Calculated properties

Task: estimate the r2SCAN meta-GGA result for tetragonal La2Li3AlGe4 [P-4m2, No. 115] (at the lattice parameters of La2Li3AlSn4).
Answer: average DOS within approximately ±0.2 eV of the Fermi level 0.117 states/eV per atom

Q: What does HLE17 give for BaAuP [P-6m2] (+0.5% uniaxial strain along [0001])?
A: The average DOS within approximately ±0.2 eV of the Fermi level is 0.029 states/eV per atom.

Task: estimate the GW (G0W0@PBEsol) result for AuCu [Pm-3m].
Answer: average DOS within approximately ±0.2 eV of the Fermi level 0.285 states/eV per atom and Fermi velocity averaged over the Fermi surface 12.76 10⁵ m/s

Q: What does r2SCAN+rVV10 give for monoclinic Zr2STe3 [Pm, No. 6]?
A: The average DOS within approximately ±0.2 eV of the Fermi level is 0.136 states/eV per atom.